Computed values

amorphous In-Ga-Zn oxide (In:Ga:Zn = 1:4:1), O atom (neighbours Ga at 1.91 Å (which has 4 O), Zn at 2.06 Å (3 O), Ga at 2.08 Å (5 O), In at 2.16 Å (5 O); 2.48 Å from the defect) at interstitial H (charge -1; as H on metal; nearest metals Zn at 1.6 Å, Ga at 1.8 Å, Ga at 2.4 Å, Ga at 2.8 Å and Ga at 2.9 Å)
functional: r2SCAN
remark: not checked against measurements; a learned potential made the glass; usually not the lowest form at this charge; includes a lasting rearrangement of the glass; without the cell's charged background, about 0.2 eV higher per unit of positive charge; with the core hole its sign may differ
initial-state O 1s binding-energy shift (relative to its element's mean in the defect-free film): 0.12 eV
initial-state O 1s binding-energy shift (relative to the same atom without the defect): -0.63 eV

amorphous oxide of In and Zn in the atomic ratio 1:2, O atom (bonded to 1 In and 3 Zn; 3.15 Å from the defect) at an O vacancy (charge 0; the missing O was bonded to 5 Zn; nearest metals Zn at 1.7 Å, Zn at 1.8 Å, Zn at 2.0 Å, Zn at 2.1 Å and Zn at 2.5 Å)
functional: r2SCAN
remark: not checked against measurements; a learned potential made the glass; it may ionize in a larger cell; with the core hole its sign may differ
initial-state O 1s binding-energy shift (relative to its element's mean in the defect-free film): 0.26 eV
initial-state O 1s binding-energy shift (relative to the same atom without the defect): -0.03 eV

amorphous oxide of In and Ga in the atomic ratio 2:1, O atom (bonded to 2 In and 2 Ga; 3.44 Å from the defect) at an O vacancy (charge 0; the missing O was bonded to 4 In; nearest metals In at 1.6 Å, In at 2.2 Å, In at 2.2 Å, In at 2.6 Å and In at 3.6 Å)
functional: r2SCAN
remark: not checked against measurements; a learned potential made the glass; with the core hole its sign may differ
initial-state O 1s binding-energy shift (relative to its element's mean in the defect-free film): 0.26 eV
initial-state O 1s binding-energy shift (relative to the same atom without the defect): -0.12 eV

amorphous oxide of In and Zn in the atomic ratio 1:3, O atom (bonded to 1 In and 3 Zn; to 1 In and 4 Zn without the defect; 3.40 Å from the defect) at an O vacancy with one H 3.7 Å away (charge -1; as H on metal; the missing O was bonded to 4 Zn; the metals nearest to the vacant site are Zn at 1.3 Å, Zn at 1.7 Å, Zn at 1.7 Å, Zn at 2.8 Å and In at 3.3 Å)
functional: r2SCAN
remark: not checked against measurements; a learned potential made the glass; it may ionize in a larger cell; metals trap two of the electrons, and in HSE06 such forms are almost never as stable as charge +1; includes a lasting rearrangement of the glass; without the cell's charged background, about 0.2 eV higher per unit of positive charge; with the core hole its sign may differ
initial-state O 1s binding-energy shift (relative to its element's mean in the defect-free film): -0.10 eV
initial-state O 1s binding-energy shift (relative to the same atom without the defect): -0.45 eV

am-Ga2O3, O atom (bonded to 3 Ga; 2.49 Å from the defect) at interstitial H (charge -1; as a hydroxyl; nearest metals Ga at 2.5 Å, Ga at 2.5 Å, Ga at 2.7 Å, Ga at 2.9 Å and Ga at 3.1 Å)
functional: r2SCAN
remark: not checked against measurements; a learned potential made the glass; metals trap two of the electrons; without the cell's charged background, about 0.2 eV higher per unit of positive charge; with the core hole its sign may differ
initial-state O 1s binding-energy shift (relative to its element's mean in the defect-free film): -0.28 eV
initial-state O 1s binding-energy shift (relative to the same atom without the defect): 0.19 eV

amorphous oxide of Ga and Zn in the atomic ratio 2:1, O atom (bonded to 2 Ga and 1 Zn; to 2 Ga and 2 Zn without the defect; 2.88 Å from the defect) at an O vacancy holding one H (charge -1; as H on metal; the missing O was bonded to 2 Ga and 1 Zn; nearest metals Ga at 1.4 Å, Zn at 1.8 Å, Ga at 2.2 Å, Ga at 3.1 Å and Ga at 3.2 Å)
functional: r2SCAN
remark: not checked against measurements; a learned potential made the glass; metals trap two of the electrons; without the cell's charged background, about 0.2 eV higher per unit of positive charge; with the core hole its sign may differ
initial-state O 1s binding-energy shift (relative to its element's mean in the defect-free film): -0.47 eV
initial-state O 1s binding-energy shift (relative to the same atom without the defect): -0.04 eV

amorphous oxide of In and Zn in the atomic ratio 2:1, O atom (bonded to 2 In and 2 Zn; 3.06 Å from the defect) at interstitial H (charge +1; as a hydroxyl; nearest metals Zn at 2.4 Å, In at 2.6 Å, Zn at 2.8 Å, In at 2.9 Å and In at 2.9 Å)
functional: r2SCAN
remark: not checked against measurements; a learned potential made the glass; without the cell's charged background, about 0.2 eV higher per unit of positive charge; with the core hole its sign may differ
initial-state O 1s binding-energy shift (relative to its element's mean in the defect-free film): 0.27 eV
initial-state O 1s binding-energy shift (relative to the same atom without the defect): 0.16 eV

amorphous 4:1:1 indium-gallium-zinc oxide, O atom (bonded to 2 In and 1 Ga; 3.35 Å from the defect) at an O vacancy holding one H (charge +1; as H on metal; the missing O was bonded to 3 In; nearest metals In at 2.1 Å, In at 2.2 Å, In at 2.2 Å, In at 3.0 Å and In at 3.5 Å)
functional: r2SCAN
remark: not checked against measurements; a learned potential made the glass; without the cell's charged background, about 0.2 eV higher per unit of positive charge; with the core hole its sign may differ
initial-state O 1s binding-energy shift (relative to its element's mean in the defect-free film): -0.02 eV
initial-state O 1s binding-energy shift (relative to the same atom without the defect): 0.08 eV

amorphous In-Ga oxide (In:Ga = 1:5), O atom (bonded to 1 In and 2 Ga; 3.69 Å from the defect) at an O vacancy holding two H (charge +2; as one H on metal and a hydroxyl; the missing O was bonded to 3 Ga; nearest metals Ga at 1.9 Å, Ga at 1.9 Å, Ga at 3.1 Å, Ga at 3.8 Å and Ga at 3.9 Å)
functional: r2SCAN
remark: not checked against measurements; a learned potential made the glass; without the cell's charged background, about 0.2 eV higher per unit of positive charge; with the core hole its sign may differ
initial-state O 1s binding-energy shift (relative to its element's mean in the defect-free film): -0.01 eV
initial-state O 1s binding-energy shift (relative to the same atom without the defect): 0.17 eV

amorphous oxide of Ga and Zn in the atomic ratio 1:1, O atom (bonded to 1 Ga and 2 Zn; 3.49 Å from the defect) at an O vacancy (charge 0; the missing O was bonded to 4 Zn; nearest metals Zn at 1.8 Å, Zn at 1.8 Å, Zn at 1.9 Å, Zn at 3.0 Å and Ga at 3.3 Å)
functional: r2SCAN
remark: not checked against measurements; a learned potential made the glass; with the core hole its sign may differ
initial-state O 1s binding-energy shift (relative to its element's mean in the defect-free film): -0.39 eV
initial-state O 1s binding-energy shift (relative to the same atom without the defect): -0.14 eV

amorphous 2:3:1 indium-gallium-zinc oxide, O atom (bonded to 3 In and 1 Zn; 2.78 Å from the defect) at interstitial H (charge -1; as H on metal; nearest metals Ga at 1.7 Å, In at 1.9 Å, Ga at 2.8 Å, Ga at 3.0 Å and Ga at 3.0 Å)
functional: r2SCAN
remark: not checked against measurements; a learned potential made the glass; usually not the lowest form at this charge; without the cell's charged background, about 0.2 eV higher per unit of positive charge; with the core hole its sign may differ
initial-state O 1s binding-energy shift (relative to its element's mean in the defect-free film): -0.38 eV
initial-state O 1s binding-energy shift (relative to the same atom without the defect): -0.12 eV

am-In2O3, O atom (neighbours In at 2.15 Å (which has 5 O), In at 2.16 Å (6 O), In at 2.16 Å (6 O), In at 2.33 Å (6 O); 2.38 Å from the defect) at interstitial H (charge -1; as H on metal; nearest metals In at 1.7 Å, In at 2.2 Å, In at 2.6 Å, In at 2.8 Å and In at 2.9 Å)
functional: r2SCAN
remark: not checked against measurements; a learned potential made the glass; usually not the lowest form at this charge; without the cell's charged background, about 0.2 eV higher per unit of positive charge; with the core hole its sign may differ
initial-state O 1s binding-energy shift (relative to its element's mean in the defect-free film): -0.29 eV
initial-state O 1s binding-energy shift (relative to the same atom without the defect): -0.92 eV

amorphous oxide of In and Ga in the atomic ratio 1:2, O atom (bonded to 3 Ga; 2.57 Å from the defect) at interstitial H (charge -1; as H on metal; nearest metals Ga at 1.8 Å, In at 2.0 Å, In at 2.1 Å, Ga at 3.0 Å and Ga at 3.6 Å)
functional: r2SCAN
remark: not checked against measurements; a learned potential made the glass; usually not the lowest form at this charge; without the cell's charged background, about 0.2 eV higher per unit of positive charge; with the core hole its sign may differ
initial-state O 1s binding-energy shift (relative to its element's mean in the defect-free film): -0.22 eV
initial-state O 1s binding-energy shift (relative to the same atom without the defect): -0.12 eV

amorphous Ga-Zn oxide (Ga:Zn = 1:2), O atom (bonded to 2 Ga and 1 Zn; 3.92 Å from the defect) at an O vacancy holding one H (charge +1; as H on metal; the missing O was bonded to 1 Ga and 2 Zn; nearest metals Ga at 1.7 Å, Zn at 2.0 Å, Zn at 2.1 Å, Ga at 3.0 Å and Zn at 3.4 Å)
functional: r2SCAN
remark: not checked against measurements; a learned potential made the glass; without the cell's charged background, about 0.2 eV higher per unit of positive charge; with the core hole its sign may differ
initial-state O 1s binding-energy shift (relative to its element's mean in the defect-free film): 0.07 eV
initial-state O 1s binding-energy shift (relative to the same atom without the defect): 0.01 eV

amorphous oxide of In and Zn in the atomic ratio 5:1, O atom (bonded to 3 In; 3.52 Å from the defect) at an O vacancy holding two H (charge +2; as one H on metal and a hydroxyl; the missing O was bonded to 3 In; nearest metals In at 2.0 Å, In at 2.1 Å, In at 2.3 Å, Zn at 3.4 Å and In at 3.6 Å)
functional: r2SCAN
remark: not checked against measurements; a learned potential made the glass; without the cell's charged background, about 0.2 eV higher per unit of positive charge; with the core hole its sign may differ
initial-state O 1s binding-energy shift (relative to its element's mean in the defect-free film): 0.09 eV
initial-state O 1s binding-energy shift (relative to the same atom without the defect): 0.14 eV

amorphous 5:1:3 indium-gallium-zinc oxide, O atom (bonded to 1 Ga and 3 Zn; 2.88 Å from the defect) at an O vacancy (charge +2; the missing O was bonded to 2 In and 2 Zn; nearest metals In at 2.1 Å, Zn at 2.4 Å, In at 2.6 Å, Zn at 2.8 Å and Zn at 2.8 Å)
functional: r2SCAN
remark: not checked against measurements; a learned potential made the glass; includes a lasting rearrangement of the glass; without the cell's charged background, about 0.2 eV higher per unit of positive charge; with the core hole its sign may differ
initial-state O 1s binding-energy shift (relative to its element's mean in the defect-free film): -0.24 eV
initial-state O 1s binding-energy shift (relative to the same atom without the defect): -0.25 eV